{"formula": "MgZn3O4", "sg": "Cm", "xc": "r2SCAN", "energy relative to the Pc order [meV/atom]": -0.261}